Relaxed structures from a DFT study of one Cd atom on free-standing monolayer 1H-WSe2 with two neighbouring empty Se columns

They can include metastable forms and reference structures, such as a clean host or a free molecule. Learned potentials proposed many of the starting structures, and made any amorphous part.

A slab (CdSe50W27), relaxed in r2SCAN+rVV10:
78
Lattice="14.8463 8.5715 0 -14.8463 8.5715 0 0 0 17" pbc="T T F"
Se 4.066 4.221 6.641
Se -5.764 4.284 6.639
Se -2.435 4.255 6.644
Se 7.422 4.294 6.617
Se -4.138 7.148 6.625
Se -0.828 7.136 6.634
Se 2.466 7.107 6.628
Se 5.796 7.142 6.624
Se -7.488 7.152 6.635
Se 9.191 7.186 6.635
Se -9.176 9.985 6.64
Se -5.8 10.01 6.621
Se -2.466 10.017 6.611
Se 0.841 10.002 6.615
Se 4.127 10.014 6.624
Se 7.48 10.011 6.628
Se -4.081 12.885 6.606
Se -0.754 12.93 6.608
Se 2.404 12.949 6.63
Se 5.738 12.879 6.64
Se -2.206 15.792 6.597
Se 2.124 1.263 6.705
Se 0.751 4.163 6.665
Se -10.912 7.187 6.679
Se 10.927 10.029 6.66
W -0.441 16.363 8.239
W 3.998 2.32 8.307
W -2.253 2.431 8.328
W -7.443 5.243 8.294
W -4.118 5.247 8.298
W -0.826 5.235 8.322
W 2.435 5.196 8.302
W 5.757 5.223 8.277
W -9.158 8.094 8.307
W -5.804 8.099 8.283
W -2.483 8.112 8.286
W 0.827 8.095 8.286
W 4.127 8.091 8.28
W 7.479 8.1 8.279
W 10.913 8.11 8.291
W 9.146 10.947 8.291
W -7.468 10.955 8.276
W -4.118 10.976 8.271
W -0.803 10.972 8.27
W 2.463 10.983 8.282
W 5.79 10.956 8.286
W -5.732 13.825 8.269
W 4.058 13.84 8.304
W -2.409 13.853 8.26
W 0.783 14.006 8.28
W 0.513 2.346 8.378
W -12.659 7.955 8.362
Se 4.095 4.246 9.941
Se -5.774 4.282 9.949
Se 7.432 4.299 9.928
Se 2.476 7.128 9.947
Se 5.798 7.14 9.931
Se 9.18 7.168 9.921
Se -9.143 10.005 9.945
Se -5.794 10.021 9.929
Se -2.467 10.031 9.937
Se 0.833 10.011 9.941
Se 4.124 10.011 9.939
Se 7.47 10 9.942
Se 10.882 10.008 9.946
Se -4.08 12.889 9.93
Se -0.766 12.915 9.93
Se 5.743 12.865 9.949
Se 2.287 1.332 9.995
Se 0.784 4.245 10.001
Se -2.461 4.293 9.986
Se -10.86 7.149 9.986
Se -7.469 7.152 9.954
Se -4.142 7.164 9.951
Se -0.83 7.17 9.961
Se 2.395 12.932 9.951
Se -2.212 15.739 9.97
Cd -0.826 1.03 10.403

A slab (CdSe50W27), relaxed in r2SCAN+rVV10:
78
Lattice="14.8463 8.5715 0 -14.8463 8.5715 0 0 0 17" pbc="T T F"
Se -2.151 15.876 5.735
Se -2.407 4.146 5.815
Se 0.776 4.089 5.816
Se 4.099 4.201 5.807
Se -5.749 4.268 5.798
Se -7.458 7.143 5.803
Se -4.103 7.117 5.801
Se -0.809 7.093 5.805
Se 2.478 7.076 5.804
Se 5.809 7.118 5.808
Se -10.893 7.162 5.812
Se 9.204 7.169 5.818
Se -12.643 9.818 5.786
Se -9.136 9.983 5.807
Se -5.755 10.005 5.807
Se -2.43 10.02 5.803
Se 0.843 9.992 5.801
Se 4.132 9.994 5.801
Se 7.483 9.989 5.801
Se 10.912 9.995 5.799
Se -7.388 12.853 5.804
Se -4.015 12.918 5.817
Se 2.408 12.947 5.813
Se 5.762 12.857 5.8
Se -0.713 12.986 5.801
W -0.643 16.74 7.448
W 0.543 2.138 7.458
W -2.207 2.215 7.456
W 2.453 5.14 7.458
W -7.422 5.227 7.457
W -4.088 5.19 7.457
W -0.804 5.155 7.463
W 5.778 5.196 7.459
W -12.696 7.935 7.458
W -9.148 8.088 7.457
W -5.771 8.082 7.458
W -2.449 8.085 7.46
W 0.838 8.064 7.46
W 4.136 8.068 7.458
W 7.493 8.085 7.458
W 10.941 8.126 7.46
W -10.839 10.859 7.459
W -7.435 10.94 7.458
W 5.799 10.941 7.457
W 9.16 10.935 7.456
W -4.076 10.979 7.459
W -0.774 11 7.459
W 2.473 10.971 7.458
W -5.704 13.824 7.459
W 4.086 13.831 7.457
W -2.321 13.945 7.457
W 0.838 14.087 7.457
Se -2.412 4.143 9.104
Se 0.78 4.089 9.105
Se 4.099 4.201 9.11
Se -5.749 4.267 9.115
Se -7.458 7.142 9.112
Se -4.104 7.115 9.115
Se -0.809 7.095 9.118
Se 2.48 7.076 9.113
Se 5.809 7.119 9.109
Se -10.892 7.161 9.103
Se 9.205 7.17 9.101
Se -12.644 9.816 9.133
Se -9.136 9.982 9.109
Se -5.756 10.004 9.109
Se -2.431 10.021 9.116
Se 0.844 9.993 9.117
Se 4.133 9.995 9.115
Se 7.485 9.99 9.113
Se 10.911 9.998 9.116
Se -7.388 12.853 9.113
Se -4.014 12.919 9.1
Se 2.408 12.948 9.101
Se 5.762 12.857 9.114
Se -0.712 12.988 9.115
Se -2.141 15.882 9.176
Cd -0.816 1.563 11.265

A slab (CdSe50W27), relaxed in r2SCAN+rVV10:
78
Lattice="14.8463 8.5715 0 -14.8463 8.5715 0 0 0 17" pbc="T T F"
Se 0.687 4.223 5.734
Se -10.81 7.055 5.716
Se 3.995 4.125 5.821
Se -5.774 4.287 5.788
Se -2.482 4.318 5.752
Se 7.42 4.283 5.805
Se 2.454 7.082 5.793
Se 5.798 7.089 5.801
Se -7.476 7.157 5.796
Se -4.152 7.19 5.788
Se -0.855 7.19 5.779
Se 9.235 7.191 5.819
Se -9.272 9.966 5.827
Se 0.829 10.008 5.786
Se 4.144 9.957 5.786
Se 7.491 9.971 5.786
Se -5.804 10.054 5.799
Se -2.463 10.082 5.787
Se 10.919 10.052 5.803
Se 5.788 12.809 5.791
Se 2.471 12.863 5.779
Se -3.983 12.985 5.827
Se -0.681 13.006 5.783
Se -1.998 15.988 5.817
Se 1.706 0.994 5.851
W 3.795 2.189 7.443
W -2.246 2.527 7.447
W 0.292 2.479 7.445
W 2.378 5.144 7.445
W 5.718 5.166 7.448
W -4.144 5.269 7.448
W -0.879 5.277 7.446
W -12.487 7.667 7.443
W -9.193 8.048 7.447
W 4.127 8.046 7.447
W -5.81 8.132 7.449
W 0.813 8.094 7.445
W 7.496 8.078 7.449
W -2.492 8.159 7.447
W 10.984 8.174 7.449
W -7.505 10.943 7.449
W 2.489 10.932 7.446
W 5.812 10.901 7.45
W -4.101 11.029 7.449
W -0.786 11.028 7.446
W 9.141 10.954 7.449
W -0.177 16.755 7.444
W -7.431 5.232 7.45
W 9.135 5.274 7.451
W 4.118 13.76 7.454
W -2.238 14.011 7.456
W 0.965 13.966 7.453
Se 1.668 0.97 9.053
Se 3.992 4.123 9.069
Se -5.772 4.287 9.11
Se -2.479 4.317 9.143
Se 7.417 4.283 9.094
Se 2.453 7.08 9.098
Se 5.796 7.089 9.095
Se -7.477 7.159 9.102
Se -4.151 7.19 9.108
Se -0.854 7.19 9.113
Se 9.234 7.192 9.081
Se 12.855 7.421 9.085
Se -9.275 9.966 9.067
Se 0.828 10.006 9.105
Se 4.141 9.955 9.109
Se 7.491 9.97 9.113
Se -5.804 10.053 9.099
Se -2.461 10.081 9.107
Se 10.921 10.053 9.093
Se 5.79 12.809 9.113
Se 2.47 12.855 9.126
Se -3.986 12.983 9.077
Se -0.681 12.997 9.123
Se 0.688 4.222 9.156
Se -10.816 7.061 9.181
Cd 0.991 15.485 11.284

A slab (CdSe50W27), relaxed in r2SCAN+rVV10:
78
Lattice="14.8463 8.5715 0 -14.8463 8.5715 0 0 0 17" pbc="T T F"
Se 4.2 4.37 6.65
Se -5.75 4.34 6.729
Se 7.516 4.341 6.711
Se -2.411 4.351 6.699
Se -0.756 7.114 6.737
Se -4.096 7.183 6.712
Se 5.865 7.224 6.7
Se 9.208 7.218 6.706
Se -8.998 10.024 6.653
Se -5.691 10.029 6.687
Se -2.383 10.005 6.708
Se 0.899 9.983 6.727
Se 4.171 10.028 6.72
Se 7.502 10.079 6.714
Se 10.917 10.07 6.739
Se -4.009 12.89 6.693
Se -0.698 12.891 6.687
Se 2.477 12.922 6.732
Se 5.746 12.937 6.748
Se -2.267 15.763 6.682
Se 0.778 0.535 6.799
Se 0.836 4.017 6.845
Se 2.52 7.08 6.765
Se -7.485 7.208 6.763
Se -10.989 7.295 6.809
W -5.654 13.865 8.347
W -2.324 2.582 8.42
W 4.488 2.613 8.386
W 2.58 5.136 8.414
W -0.781 5.225 8.427
W -7.422 5.279 8.392
W -4.106 5.301 8.391
W 5.846 5.327 8.359
W -2.422 8.104 8.383
W 0.873 8.085 8.397
W 4.194 8.117 8.383
W 10.895 8.14 8.366
W -9.166 8.223 8.403
W -5.743 8.15 8.373
W 7.528 8.164 8.363
W -7.333 10.965 8.352
W -4.039 10.977 8.356
W -0.738 10.964 8.38
W 2.521 10.967 8.395
W 5.813 10.997 8.386
W 9.161 11.005 8.383
W -2.332 13.822 8.363
W 0.851 13.877 8.407
W 4.072 13.888 8.424
W -0.509 16.237 8.413
W 0.06 2.274 8.519
W -12.807 7.674 8.519
Cd 2.655 1.64 9.989
Se -5.75 4.333 10.048
Se 2.535 7.107 10.034
Se -7.455 7.214 10.016
Se 5.884 7.214 10.034
Se 9.2 7.203 10.006
Se -5.69 10.047 10.031
Se -2.405 10.02 10.035
Se 10.895 10.043 10.042
Se 7.506 10.057 10.038
Se -7.315 12.917 9.999
Se -4.024 12.887 10.012
Se 0.83 4.132 10.108
Se -2.449 4.365 10.121
Se 4.269 4.405 10.115
Se -10.882 7.242 10.13
Se -4.105 7.198 10.051
Se -0.774 7.152 10.066
Se 0.887 9.991 10.055
Se 4.18 10.019 10.055
Se -8.94 10.067 10.104
Se -0.731 12.886 10.079
Se 2.467 12.899 10.084
Se 5.772 12.911 10.051
Se -2.338 15.719 10.061
Se 0.402 0.394 10.35

A slab (CdSe50W27), relaxed in r2SCAN+rVV10:
78
Lattice="14.8463 8.5715 0 -14.8463 8.5715 0 0 0 17" pbc="T T F"
Se 0.668 0.468 6.747
Se -5.577 9.923 6.747
Se -5.716 4.283 6.836
Se -2.413 4.303 6.778
Se 4.074 4.484 6.805
Se -7.346 7.103 6.824
Se -4.039 7.118 6.831
Se -0.766 7.135 6.839
Se 2.489 7.247 6.812
Se -10.908 7.264 6.844
Se 5.82 7.36 6.754
Se -8.927 9.86 6.803
Se -2.385 10.007 6.836
Se 0.862 10.042 6.834
Se 4.142 10.109 6.836
Se 7.502 10.076 6.841
Se -0.766 12.908 6.806
Se 2.432 12.957 6.811
Se -2.326 15.736 6.814
Se 0.812 4.104 6.861
Se 7.316 4.224 6.918
Se 9.139 7.155 6.864
Se 10.902 10.011 6.852
Se -4.096 12.869 6.854
Se 5.759 12.929 6.855
Cd 2.931 1.846 8.336
W 0.085 2.259 8.497
W -2.312 2.54 8.502
W -7.37 5.239 8.502
W -4.071 5.234 8.503
W -0.804 5.21 8.5
W 2.408 5.377 8.493
W 5.706 5.616 8.496
W -12.813 7.686 8.496
W -9.023 7.976 8.494
W -5.671 8.076 8.501
W -2.405 8.092 8.503
W 0.861 8.144 8.501
W 10.856 8.099 8.503
W 4.159 8.206 8.5
W 7.476 8.175 8.502
W -7.129 10.702 8.496
W -4.044 10.933 8.502
W -0.765 10.989 8.503
W 2.479 11.033 8.503
W 5.81 11.017 8.503
W 9.173 10.974 8.504
W -9.514 11.643 8.481
W -5.774 13.798 8.5
W -2.39 13.822 8.503
W 0.806 13.89 8.502
W 4.043 13.885 8.5
W -0.524 16.243 8.503
Se 0.82 4.099 10.126
Se 7.314 4.223 10.073
Se 9.138 7.153 10.14
Se -10.91 7.273 10.147
Se -4.099 12.869 10.15
Se 5.757 12.931 10.148
Se 0.687 0.477 10.239
Se -5.717 4.285 10.171
Se -2.409 4.303 10.225
Se 4.069 4.457 10.166
Se -7.352 7.109 10.174
Se -4.041 7.12 10.173
Se -0.764 7.132 10.164
Se 2.492 7.237 10.185
Se 5.818 7.352 10.245
Se -8.952 9.87 10.171
Se -2.387 10.007 10.17
Se 0.863 10.04 10.172
Se 10.903 10.011 10.154
Se 4.141 10.106 10.168
Se 7.501 10.075 10.166
Se -0.766 12.908 10.2
Se 2.434 12.959 10.193
Se -2.324 15.736 10.193
Se -5.585 9.925 10.253

A slab (CdSe50W27), relaxed in r2SCAN+rVV10:
78
Lattice="14.8463 8.5715 0 -14.8463 8.5715 0 0 0 17" pbc="T T F"
Cd 0.891 15.204 5.634
Se 0.865 0.568 7.938
Se 4.169 4.304 7.94
Se -2.431 4.357 7.944
Se -9.093 10.044 7.948
Se 0.808 4.1 8.001
Se -5.753 4.327 7.986
Se 7.488 4.33 7.994
Se 2.509 7.081 8.011
Se -10.913 7.22 7.951
Se -7.491 7.211 8.014
Se -4.12 7.197 7.979
Se -0.785 7.152 7.984
Se 5.853 7.177 7.987
Se 9.218 7.207 8
Se -2.419 10.032 7.985
Se 0.877 9.992 7.987
Se 4.167 10.001 7.982
Se 7.504 10.039 7.983
Se -5.742 10.052 7.984
Se 10.924 10.061 7.999
Se -4.013 12.915 7.989
Se -0.706 12.91 7.955
Se 2.474 12.893 7.964
Se 5.769 12.895 7.986
Se -2.212 15.804 7.962
W 4.255 2.498 9.647
W -2.281 2.579 9.649
W -7.428 5.271 9.642
W -4.117 5.301 9.646
W 5.815 5.27 9.646
W -2.444 8.121 9.648
W 0.858 8.087 9.65
W 4.175 8.092 9.648
W 7.522 8.135 9.644
W 10.93 8.146 9.643
W -9.208 8.2 9.644
W -5.774 8.152 9.644
W -7.412 10.973 9.644
W -4.067 10.998 9.644
W -0.755 10.977 9.649
W 2.515 10.956 9.649
W 5.813 10.97 9.644
W 9.161 10.993 9.644
W -5.675 13.858 9.642
W -2.311 13.872 9.637
W 0.882 13.908 9.637
W 4.086 13.865 9.637
W -0.391 16.318 9.646
W 0.139 2.331 9.656
W 2.54 5.122 9.651
W -0.79 5.245 9.65
W -12.692 7.707 9.65
Se 0.807 4.104 11.305
Se -5.757 4.327 11.302
Se 7.492 4.33 11.294
Se 2.511 7.083 11.289
Se -10.905 7.214 11.335
Se -7.491 7.209 11.272
Se -4.123 7.197 11.313
Se -0.787 7.154 11.315
Se 5.857 7.177 11.305
Se 9.219 7.206 11.286
Se -9.091 10.041 11.342
Se -2.422 10.035 11.309
Se 0.877 9.995 11.311
Se 4.17 10.004 11.312
Se 7.504 10.04 11.304
Se -5.742 10.052 11.304
Se 10.921 10.058 11.29
Se -4.01 12.918 11.293
Se -0.705 12.92 11.324
Se 2.473 12.905 11.314
Se 5.766 12.897 11.294
Se -2.218 15.8 11.32
Se 0.857 0.561 11.366
Se 4.173 4.303 11.357
Se -2.435 4.357 11.353

A slab (CdSe50W27), relaxed in r2SCAN+rVV10:
78
Lattice="14.8463 8.5715 0 -14.8463 8.5715 0 0 0 17" pbc="T T F"
Se -2.418 4.257 6.731
Se 4.182 4.339 6.655
Se 7.516 4.34 6.713
Se -5.752 4.359 6.727
Se -0.771 7.081 6.747
Se -4.077 7.171 6.721
Se 5.839 7.201 6.689
Se 9.156 7.227 6.693
Se 12.516 7.3 6.681
Se -8.962 10.025 6.652
Se -5.659 10.04 6.702
Se -2.369 10.03 6.715
Se 0.883 9.995 6.728
Se 4.172 10.006 6.712
Se 7.472 10.077 6.709
Se 10.814 10.094 6.686
Se -3.994 12.938 6.707
Se 2.562 12.881 6.699
Se 5.782 12.932 6.737
Se -0.668 12.993 6.738
Se 0.822 3.98 6.808
Se 2.5 7.059 6.763
Se -7.455 7.216 6.766
Se -10.95 7.288 6.844
Se -13.995 8.979 6.797
W 9.179 5.315 8.349
W -2.403 2.371 8.406
W 2.538 5.095 8.404
W -0.784 5.155 8.423
W -7.409 5.286 8.398
W -4.089 5.273 8.395
W 5.828 5.311 8.354
W -5.72 8.147 8.384
W -2.417 8.108 8.386
W 0.86 8.078 8.392
W 4.186 8.096 8.374
W -9.11 8.24 8.415
W 7.486 8.158 8.358
W 10.803 8.213 8.363
W 13.806 8.585 8.411
W 2.537 10.938 8.39
W -7.311 10.972 8.362
W -4.013 11.01 8.364
W -0.736 11.004 8.382
W 5.806 10.995 8.383
W 9.125 11.023 8.38
W -10.341 11.152 8.388
W 1.073 13.842 8.418
W -2.351 13.939 8.365
W 4.134 13.856 8.426
W 0.241 2.216 8.517
W -12.847 7.489 8.517
Se 7.528 4.351 10.001
Se 2.518 7.081 10.016
Se -7.425 7.214 10.034
Se 5.855 7.193 10.033
Se 9.147 7.216 10.013
Se -2.384 10.045 10.038
Se 0.876 9.999 10.048
Cd -12.1 10.054 9.993
Se -5.657 10.062 10.036
Se 7.475 10.052 10.036
Se -4.009 12.939 10.007
Se -0.702 12.988 10.041
Se 0.829 4.098 10.129
Se -5.75 4.346 10.055
Se -2.443 4.259 10.083
Se 4.246 4.369 10.106
Se -0.78 7.116 10.051
Se -10.854 7.226 10.107
Se -4.08 7.183 10.055
Se 12.444 7.26 10.059
Se 4.18 9.991 10.052
Se -8.898 10.067 10.117
Se 10.794 10.068 10.078
Se 2.555 12.843 10.12
Se 5.806 12.898 10.066
Se -14.306 8.725 10.348

A slab (CdSe50W27), relaxed in r2SCAN+rVV10:
78
Lattice="14.8463 8.5715 0 -14.8463 8.5715 0 0 0 17" pbc="T T F"
Cd 0.559 15.236 5.757
Se 4.148 4.255 7.839
Se 12.585 7.322 7.828
Se -13.913 9.051 7.814
Se -9.04 10.037 7.822
Se 10.839 10.078 7.844
Se 2.555 12.849 7.818
Se 0.798 4.091 7.852
Se -5.752 4.334 7.868
Se -2.433 4.271 7.857
Se -0.794 7.123 7.881
Se 2.498 7.053 7.908
Se 5.834 7.147 7.871
Se -10.9 7.22 7.874
Se -7.462 7.206 7.89
Se -4.1 7.181 7.866
Se 9.183 7.214 7.877
Se -2.401 10.047 7.872
Se 0.869 9.991 7.876
Se 4.172 9.974 7.865
Se 7.481 10.031 7.867
Se -5.706 10.054 7.87
Se -7.354 12.895 7.879
Se -4 12.949 7.878
Se 5.802 12.885 7.86
Se -0.676 12.98 7.878
W 0.316 2.311 9.547
W -2.357 2.393 9.531
W 2.497 5.075 9.54
W -0.795 5.188 9.537
W 5.799 5.242 9.533
W -7.415 5.272 9.527
W -4.099 5.273 9.531
W 9.165 5.301 9.525
W -12.766 7.526 9.533
W -5.754 8.142 9.529
W -2.442 8.121 9.534
W 0.851 8.076 9.537
W 4.174 8.067 9.534
W 7.492 8.125 9.529
W -9.149 8.213 9.527
W 10.869 8.208 9.525
W 13.941 8.643 9.51
W 2.532 10.926 9.532
W -10.558 11.016 9.534
W -7.377 10.973 9.529
W -4.042 11.019 9.528
W -0.747 10.999 9.536
W 5.813 10.967 9.529
W 9.133 10.999 9.528
W 4.143 13.836 9.521
W 1.089 13.875 9.521
W -2.325 13.963 9.514
Se 0.793 4.096 11.234
Se -5.755 4.333 11.19
Se -2.439 4.269 11.208
Se 4.154 4.255 11.233
Se -0.798 7.124 11.192
Se 2.501 7.056 11.168
Se 5.839 7.148 11.193
Se -10.895 7.217 11.179
Se -7.464 7.205 11.165
Se -4.105 7.18 11.197
Se 9.187 7.213 11.175
Se 12.588 7.32 11.193
Se -13.938 9.03 11.243
Se -9.037 10.033 11.238
Se 0.872 9.997 11.195
Se 4.175 9.979 11.198
Se 7.483 10.032 11.191
Se -5.706 10.055 11.188
Se -2.406 10.05 11.195
Se 10.839 10.072 11.212
Se -7.348 12.895 11.178
Se 2.553 12.86 11.23
Se 5.798 12.888 11.191
Se -3.992 12.957 11.165
Se -0.676 13.001 11.167

A slab (CdSe50W27), relaxed in r2SCAN+rVV10:
78
Lattice="14.8463 8.5715 0 -14.8463 8.5715 0 0 0 17" pbc="T T F"
Se 12.671 7.32 5.744
Se 2.178 1.264 5.795
Se 0.753 4.107 5.821
Se -2.433 4.162 5.823
Se 4.074 4.218 5.817
Se -5.774 4.283 5.81
Se 7.434 4.297 5.814
Se -4.128 7.131 5.81
Se -0.834 7.112 5.809
Se 2.454 7.092 5.812
Se 5.785 7.135 5.816
Se -10.92 7.178 5.825
Se -7.482 7.158 5.814
Se 9.177 7.185 5.826
Se -9.162 9.999 5.817
Se -5.78 10.021 5.817
Se -2.457 10.036 5.809
Se 0.819 10.009 5.807
Se 4.11 10.01 5.81
Se 7.46 10.007 5.812
Se 10.888 10.011 5.81
Se -4.039 12.936 5.826
Se 5.735 12.874 5.814
Se -0.738 13.002 5.808
Se 2.384 12.964 5.824
W -2.23 2.233 7.466
W 0.52 2.16 7.467
W 3.982 2.305 7.469
W -7.447 5.243 7.469
W -4.112 5.206 7.467
W -0.828 5.173 7.467
W 2.427 5.155 7.467
W 5.754 5.214 7.468
W 9.118 5.269 7.468
W -12.727 7.951 7.467
W -9.172 8.105 7.467
W -5.794 8.098 7.467
W -2.474 8.101 7.466
W 0.813 8.081 7.466
W 4.111 8.083 7.467
W 7.467 8.102 7.468
W 10.915 8.139 7.467
W 14.173 8.195 7.457
W -7.46 10.956 7.468
W -4.101 10.997 7.467
W -0.799 11.015 7.465
W 2.448 10.986 7.465
W 5.774 10.958 7.469
W 9.138 10.951 7.468
W 4.059 13.849 7.473
W -2.342 13.962 7.468
W 0.81 14.103 7.465
Se 2.175 1.263 9.143
Se 0.753 4.108 9.112
Se -2.432 4.162 9.111
Se 4.074 4.219 9.119
Se -5.772 4.284 9.126
Se 7.434 4.297 9.122
Se -4.127 7.132 9.124
Se -0.834 7.112 9.123
Se 2.453 7.092 9.121
Se 5.784 7.135 9.119
Se -10.919 7.181 9.114
Se -7.482 7.159 9.122
Se 9.178 7.186 9.11
Se -9.161 9.999 9.119
Se -5.779 10.021 9.118
Se -2.455 10.036 9.122
Se 0.818 10.009 9.124
Se 4.107 10.01 9.124
Se 7.46 10.007 9.125
Se 10.89 10.011 9.125
Se -4.038 12.936 9.11
Se 5.737 12.873 9.127
Se -0.735 13 9.124
Se 2.378 12.961 9.112
Se 12.682 7.325 9.185
Cd 0.951 15.646 11.256

A slab (CdSe50W27), relaxed in r2SCAN+rVV10:
78
Lattice="14.8463 8.5715 0 -14.8463 8.5715 0 0 0 17" pbc="T T F"
Se -2.181 15.731 6.632
Se 0.95 0.592 6.657
Se 0.776 4.153 6.68
Se 4.1 4.175 6.707
Se -5.732 4.274 6.693
Se -2.418 4.296 6.688
Se -7.47 7.146 6.698
Se -4.113 7.145 6.678
Se -0.795 7.13 6.688
Se 2.508 7.058 6.692
Se 5.843 7.113 6.668
Se -10.882 7.165 6.672
Se 9.238 7.167 6.679
Se -9.14 9.979 6.701
Se -5.754 9.997 6.669
Se -2.425 9.993 6.666
Se 0.885 9.957 6.67
Se 4.174 9.966 6.667
Se 7.526 9.989 6.672
Se 10.979 10.036 6.728
Se -7.373 12.848 6.672
Se 5.78 12.847 6.683
Se -4.02 12.863 6.662
Se -0.7 12.866 6.662
Se 2.47 12.877 6.666
W -7.415 5.221 8.343
W 5.801 5.204 8.327
W -5.774 8.098 8.336
W -2.452 8.098 8.343
W 0.866 8.063 8.344
W 4.177 8.053 8.329
W 7.524 8.078 8.323
W 10.954 8.09 8.331
W -7.414 10.932 8.329
W -0.755 10.927 8.332
W 2.519 10.926 8.335
W 5.829 10.92 8.33
W 9.175 10.936 8.347
W -4.074 10.954 8.326
W -5.679 13.809 8.315
W -2.33 13.803 8.324
W 4.097 13.802 8.345
W 0.877 13.876 8.348
W -0.327 16.225 8.26
W 0.326 2.417 8.372
W -2.265 2.542 8.427
W 2.478 5.14 8.363
W -0.804 5.245 8.38
W -4.101 5.259 8.36
W -12.613 7.737 8.366
W -9.16 8.1 8.357
W -10.718 10.907 8.432
Se -12.569 9.87 9.814
Se 4.155 4.245 10.033
Se -5.753 4.271 10.005
Se -7.455 7.141 9.99
Se 2.521 7.085 9.995
Se 5.853 7.116 9.981
Se -4.124 7.169 10.011
Se -0.796 7.166 10.023
Se 9.226 7.151 9.963
Se -9.065 9.987 10.038
Se -5.748 10.009 9.989
Se -2.43 10.009 9.999
Se 0.885 9.967 10
Se 4.178 9.964 9.992
Se 7.506 9.975 9.99
Se 10.892 9.992 10.008
Se 5.781 12.832 9.992
Se -7.361 12.857 9.974
Se -4.031 12.868 9.98
Se -0.711 12.854 10.01
Se 2.476 12.857 10.023
Se -2.204 15.703 10.017
Se 0.802 4.221 10.061
Se -2.451 4.36 10.088
Se -10.836 7.109 10.054
Cd -0.82 0.932 10.368

A slab (CdSe50W27), relaxed in r2SCAN+rVV10:
78
Lattice="14.8463 8.5715 0 -14.8463 8.5715 0 0 0 17" pbc="T T F"
Se 0.872 0.579 5.633
Se 4.18 4.315 5.644
Se -2.427 4.372 5.645
Se 0.813 4.121 5.692
Se -5.748 4.341 5.696
Se 7.5 4.344 5.704
Se 2.518 7.098 5.708
Se -10.893 7.225 5.663
Se -7.482 7.222 5.725
Se -4.115 7.212 5.685
Se -0.78 7.17 5.682
Se 5.864 7.191 5.693
Se 9.229 7.22 5.712
Se 0.885 10.01 5.687
Se 4.178 10.018 5.686
Se -9.085 10.055 5.66
Se -5.734 10.067 5.694
Se -2.414 10.05 5.689
Se 7.513 10.054 5.694
Se 10.93 10.073 5.708
Se -4.001 12.933 5.706
Se -0.695 12.936 5.676
Se 2.481 12.92 5.684
Se 5.775 12.91 5.704
Se -2.206 15.817 5.679
W 0.148 2.349 7.342
W -2.272 2.594 7.35
W 2.546 5.138 7.347
W -0.783 5.262 7.348
W -12.676 7.724 7.348
W 0.866 8.102 7.348
W -0.747 10.992 7.35
W 2.523 10.971 7.35
W 4.255 2.507 7.351
W -7.419 5.285 7.356
W -4.109 5.315 7.352
W 5.824 5.284 7.352
W 9.18 5.3 7.356
W -2.437 8.137 7.35
W 4.183 8.106 7.35
W 7.53 8.149 7.354
W -9.199 8.21 7.354
W -5.766 8.166 7.354
W 10.939 8.161 7.355
W -7.404 10.988 7.354
W -4.059 11.013 7.354
W 5.822 10.983 7.354
W 9.169 11.007 7.354
W -2.302 13.889 7.361
W 0.892 13.925 7.361
W 4.095 13.878 7.362
W -0.376 16.336 7.353
Se 0.813 4.118 8.998
Se -5.745 4.341 9.012
Se 7.497 4.344 9.004
Se 2.516 7.096 8.988
Se -10.902 7.23 9.049
Se -7.481 7.224 8.985
Se -4.111 7.212 9.019
Se -0.778 7.168 9.014
Se 5.861 7.191 9.011
Se 9.228 7.221 8.998
Se -2.411 10.048 9.014
Se 0.884 10.007 9.011
Se 4.175 10.015 9.016
Se -9.088 10.058 9.047
Se -5.734 10.066 9.014
Se 7.513 10.053 9.015
Se 10.933 10.076 8.999
Se -4.004 12.93 9.009
Se -0.697 12.924 9.042
Se 2.482 12.908 9.034
Se 5.778 12.907 9.012
Se -2.201 15.821 9.036
Se 0.881 0.587 9.06
Se 4.176 4.316 9.055
Se -2.423 4.372 9.054
Cd 0.86 15.231 11.367

A slab (CdSe50W27), relaxed in r2SCAN+rVV10:
78
Lattice="14.8463 8.5715 0 -14.8463 8.5715 0 0 0 17" pbc="T T F"
Cd -0.822 0.932 6.632
Se 0.799 4.223 6.939
Se -2.454 4.361 6.911
Se -10.841 7.111 6.946
Se 4.152 4.246 6.967
Se -5.756 4.272 6.995
Se -7.459 7.142 7.01
Se 2.517 7.086 7.005
Se 5.849 7.117 7.019
Se -4.128 7.17 6.988
Se -0.799 7.168 6.976
Se 9.222 7.152 7.036
Se -9.068 9.989 6.962
Se -5.751 10.01 7.011
Se -2.434 10.01 7.001
Se 0.881 9.968 6.999
Se 4.175 9.966 7.008
Se 7.503 9.977 7.01
Se 10.889 9.993 6.991
Se 5.777 12.833 7.007
Se -7.365 12.858 7.026
Se -4.035 12.869 7.019
Se -0.715 12.855 6.99
Se 2.472 12.858 6.976
Se -2.209 15.704 6.983
Se -12.574 9.872 7.186
W 0.323 2.42 8.628
W -2.268 2.544 8.573
W 2.475 5.141 8.636
W -0.808 5.246 8.62
W -4.105 5.26 8.639
W -12.617 7.738 8.634
W -9.164 8.101 8.643
W -10.721 10.909 8.568
W -7.419 5.223 8.656
W 5.797 5.206 8.673
W -5.778 8.099 8.663
W -2.456 8.1 8.656
W 0.862 8.065 8.656
W 4.173 8.054 8.67
W 7.521 8.079 8.677
W 10.95 8.091 8.669
W -7.418 10.934 8.671
W -0.758 10.928 8.667
W 2.516 10.928 8.665
W 5.826 10.921 8.67
W 9.172 10.937 8.653
W -4.078 10.955 8.674
W -5.682 13.81 8.685
W -2.334 13.804 8.676
W 4.093 13.804 8.655
W 0.873 13.877 8.651
W -0.332 16.225 8.74
Se 0.944 0.592 10.343
Se 0.772 4.155 10.32
Se 4.096 4.176 10.292
Se -5.735 4.276 10.306
Se -2.422 4.297 10.312
Se -7.474 7.147 10.301
Se -4.117 7.146 10.321
Se -0.799 7.131 10.312
Se 2.504 7.06 10.307
Se 5.84 7.114 10.332
Se -10.886 7.166 10.328
Se 9.233 7.168 10.321
Se -9.144 9.981 10.299
Se -5.758 9.998 10.331
Se -2.428 9.995 10.333
Se 0.881 9.958 10.33
Se 4.17 9.968 10.332
Se 7.522 9.991 10.328
Se 10.975 10.037 10.271
Se -7.377 12.849 10.328
Se 5.776 12.848 10.317
Se -4.024 12.864 10.337
Se -0.703 12.867 10.338
Se 2.466 12.878 10.334
Se -2.185 15.731 10.369
